Calculated properties

Ga2Ti2O7 (space group P2_1/c) by r2SCAN → E_form -2.67 eV atom⁻¹
Tl2MgRh3O8 (space group P6_3/mmc) by r2SCAN → density 7.32 g cm⁻³, formation energy ΔEcp relative to the most competing phases 62 meV/atom, cohesive energy per atom 4.35 eV atom⁻¹, electronic DOS g(EF) 0.19 per eV per atom
BaCa2Te3 (space group P-3m1) by the study of doping limits (r2SCAN+rVV10, against HSE06's band edges) → p-type pinning level E_pin − E_VBM -0.53 eV, EC − EF at the n-type doping limit -1.25 eV
lutetium digermanate (space group C2/m), Cu interstitial (Cu(i)) by the study of a defect (r2SCAN, against HSE06's band edges) → ΔHf of the defect at EF = E_VBM + Eg/2 in its most favorable growth limit 1.34 eV, formation energy of interstitial Cu at mid-gap, referenced to elemental Cu 1.34 eV
AgAuSe (space group C2/m) by r2SCAN → E_form -0.12 eV atom⁻¹
LiB38N38 (space group P-3) by r2SCAN+rVV10 → incompressibility 147 GPa
HoTe2 (space group Pnnm) by r2SCAN (remark: 4f moments left out) → magnetic moment 0.00 μ_B/atom
Rb4P2S6 (space group P2_1/c) by r2SCAN+rVV10 → magnetic moment 0.00 μ_B/atom
Ag2HgGeTe4 (space group I-4), (110) surface plane by r2SCAN+rVV10 → surface formation energy 0.43 J/m²
KTa3O8 (space group Cmcm) by r2SCAN → average volume per atom 15.1 Å^3/atom
YBi3O6 (space group P-1) by r2SCAN+U → density 8.14 g cm⁻³, formation energy ΔEcp relative to the most competing phases 67 meV/atom
Mg2Al2Se5 (space group C2) by r2SCAN+rVV10 → E_form -1.20 eV atom⁻¹
Li2Y14IrO14I7Br12 (space group P-1) by r2SCAN → density 4.82 g cm⁻³, cohesive energy per atom 5.42 eV atom⁻¹
Hg2In8SnSe3S13 (space group R3m), Ag interstitial (Ag(i)) by r2SCAN (remark: may include the filling of a band) → Ag–host binding energy for a single guest atom 0.17 eV
CsCo24Ge26 (space group P-62m) by r2SCAN → shear modulus μ 58 GPa, modulus of elasticity 143 GPa
AgCuCdSiSe4 (space group I-4) by HSE06 → theoretical VBM–CBM gap 1.69 eV